Computed values

compound, system, method, remark, initial-state Ga 2p binding-energy shift caused by the defect (one atom 5.7 Å from the defect's centre) [eV]
amorphous Al2O3 on an amorphous In3GaZn2O8 substrate, "In vacancy with added 2 H (charge +1; 1.5 Å into the amorphous In3GaZn2O8 from the interface; nearest its centre are Zn at 1.3 Å, O at 1.3 Å and H at 1.6 Å) in a stack", PBEsol on HSE06 geometries, atoms' shifts narrowly missed their lab check; one small model of the interface; includes a wider rearrangement of the stack, 0.18